DFT results

formula & space group & method & valence spin splitting [meV] & valence spin splitting coefficient α [eV Å] & conduction spin splitting [meV] & conduction spin splitting coefficient α [eV Å] \\
\hline
orthorhombic MgY$_2$Se$_4$ & Pnma, orthorhombic & r2SCAN + spin-orbit coupling & 0.00 & 0.00 & 0.00 & 0.00 \\